Compound	Symmetry	Case	Functional	Remark	Defect formation energy [eV]
FrRbSb3	Fmmm	neutral missing Sb atom (VSb) (site 1 of 2), 30-atom cell, from the pure elements	DFT-PBEsol	-	1.14
Au4In2Sb	P2_1/m	neutral missing Au atom (VAu) (8-fold site), 28-atom cell, from the pure elements	SevenNet-l3i5 (machine-learned potential)	-	0.46
Ca2Rh3As	R-3m	neutral missing Ca atom (VCa), 24-atom cell, from the pure elements	DFT-HSE06	doubtful: it includes the strain energy of another functional's geometry	2.22
Ti6PdAu	Pm-3	neutral Ti vacancy, 32-atom cell, from the pure elements	OFR2	doubtful: it includes the strain energy of another functional's geometry	2.47
AlBN2	P-4m2	neutral missing N atom (VN) (next to 2 Al and 2 B), 32-atom cell, from the pure elements	DFT-r2SCAN	-	5.32
Ca2ZnGa4Al3	P-4m2	neutral interstitial Ga (Ga_i), 30-atom cell, from the pure elements	DFT-r2SCAN	-	2.40
GaB4P4Sb	Imm2	neutral missing B atom (VB) (site 3 of 4), 50-atom cell, from the pure elements	DFT-r2SCAN	-	3.06
ZrNi4Ga	F-43m	neutral missing Zr atom (VZr), 24-atom cell, from the pure elements	DFT-PBEsol	-	3.22
Mo5Ge3C	P6_3/mcm	neutral missing Ge atom (VGe), 36-atom cell, from the pure elements	DFT-r2SCAN	-	2.35
Sn2Ge2SSe7	P3m1	neutral Ge antisite on the Se site (GeSe) (site 1 of 7), 36-atom cell, from the pure elements	MACE-MPA-0+D3(BJ) (machine-learned potential)	doubtful: a label or description may not fit the structure that was computed	0.34
SnGe4S4Se	Cm	neutral missing S atom (VS) (site 4 of 4), 30-atom cell, from the pure elements	OFR2	doubtful: it includes the strain energy of another functional's geometry	1.90
MgV2Ga4	I4/mmm	neutral missing Mg atom (Va_Mg), 28-atom cell, from the pure elements	vdW-DF	doubtful: it includes the strain energy of another functional's geometry	-0.40